{"compound": "AgTaW2", "space_group": "Cmm2", "method": "EAM (force field)", "incompressibility [GPa]": 194}
{"compound": "GeSi", "space_group": "Fm-3m", "method": "GFN1-xTB (tight binding)", "polycrystalline P-wave velocity [km/s]": 6.025, "isotropic aggregate VS [km/s]": 3.044, "θD^el [K]": 384.9}
{"compound": "NaPb₃", "space_group": "P4/mmm", "system": "(110)-plane biaxial strain: -1.5%", "method": "DFT (r2SCAN)", "mean biaxial stress (tension positive) [GPa]": -0.448}
{"compound": "HfSiO₄", "space_group": "Cmmm", "method": "HSEsol", "computed VBM–CBM gap [eV]": 3.46, "lab value": "HfSiO4 (amorphous): band gap 6.0 eV"}
{"compound": "Ba₃Ag₂", "space_group": "R-3", "system": "uniaxial strain ε = +2% along [11-20]", "method": "DFT (PBEsol)", "lattice parameter c [angstrom]": 18.90, "calculated density [g/cm3]": 5.303, "nearest-neighbor distance averaged over all atoms [angstrom]": 3.223, "minimum distance from Ba to its nearest neighbors [angstrom]": 3.364, "maximum first-shell bond length around barium [angstrom]": 4.057, "average Poisson strain [%]": -0.490}
{"compound": "K₃TaNb₂O₉", "space_group": "P4mm", "method": "MACE-MPA-0 (machine-learned potential)", "lowest optical phonon frequency at Γ (imaginary shown as negative) [cm-1]": -129.6}
{"compound": "CdMnSeTe", "space_group": "Cm", "method": "DFT (PBEsol)", "magnetic moment per atom [μ_B/atom]": 0.00}
{"compound": "CuCd₃", "space_group": "Pm-3m", "method": "PET-OMat-S (machine-learned potential)", "mean atomic volume [A^3/atom]": 19.1}